Task: estimate the r²SCAN result for a Ni_Zr center in orthorhombic ZrSi2 (Cmcm).
Answer: Bader charge on Ni -0.53 e, μ(Ni) 0 μ_B, relaxation volume -4.3 Å3 and closest Ni-Si contact 2.26 Å

Q: What does r²SCAN give for cubic Ni3Si (Pm-3m) (ordered fcc (L1₂))?
A: The nickel (Ni) Bader charge on the site next to 8 Ni and 4 Si is -0.17 e and the Bader charge of Si on the site beside 12 Ni is 0.51 e.

Task: estimate the r²SCAN on r²SCAN+rVV10 geometries result for a surface Ni atom (bonded to H and 4 Si, and to Si of the adsorbate; 0.2 Å above the adsorbate-free surface's top heavy atom) beside intact adsorbed SiH3(NMe2) on bare (010) surface of NiSi (space group Pnma, b < a and b < c) (surface coverage 0.89 nm⁻²) (remark: the thin slab distorts; the surface is metastable, as it has a lower form).
Answer: Bader effective charge of nickel in the ground state -0.52 e and Bader charge on Ni in the core-hole state, including the charge of the hole -0.12 e

Task: estimate the r²SCAN on r²SCAN+rVV10 geometries result for a Ni atom (in C10H9Ni; bonded to 4 C, and to 4 Mo of the surface) of reacted NiCp2 (split into C10H9Ni (on Mo) and H (on Mo)) on clean Mo(110) surface (surface coverage 0.89 nm⁻²) (remark: other products may be lower).
Answer: Bader effective charge of nickel in the ground state -0.02 e, Bader charge on Ni in the core-hole state, including the charge of the hole 0.13 e and adsorbate's uptake of Bader electrons in response to core ionisation (overstates the charge transfer) 0.85

Task: estimate the r²SCAN result for Ni diffusion via vacancies in hexagonal NbSi2 (P6222) (occupying the Si lattice site, associated with a missing Si atom).
Answer: net atomic charge of Ni from Bader analysis, lowest-energy state -0.30 e, m_Ni, lowest-energy state 0 μ_B, relaxation volume Ω_rel of the lowest-energy state -2.5 Å3, shortest Ni-Si distance in the lowest-energy state 2.48 Å and shortest Ni-Nb distance in the lowest-energy state 2.55 Å

Task: estimate the r²SCAN result for an interstitial Ni solute atom in hydrogenated amorphous silicon carbonitride SiCN:H (21% H) (q = 0, cell-to-cell mean) (remark: the glass is a bond-switching model; the guest binds to a flaw of the glass in some cells).
Answer: Ni Bader charge, initial configuration of migration -0.11 e, total magnetisation at the starting point of the migration path 0.0 μ_B, nearest-neighbour distance of Ni in the initial state of migration 1.86 Å and strain energy of the amorphous host at the initial state of the hop -0.15 eV

Q: What does r²SCAN give for Ni diffusion via vacancies in tetragonal Ti2CN (I41/amd) (atomically ordered alloy, impurity substituting for titanium and paired with a vacant titanium site)?
A: The net atomic charge of Ni from Bader analysis, lowest-energy state is 0.90 e, the m_Ni, lowest-energy state is 1.19 μ_B, the relaxation volume Ω_rel of the lowest-energy state is -2.7 Å3, the shortest Ni-C distance in the lowest-energy state is 2.05 Å and the shortest Ni-N distance in the lowest-energy state is 2.20 Å.

Q: What does r²SCAN give for an additional nickel atom in the amorphous In2O3 matrix (charge state q = +3, lowest-energy site per supercell, averaged over supercells) (remark: a learned potential made the glass)?
A: The Bader charge on the Ni atom is 1.39 e and the net spin moment is 1 μ_B.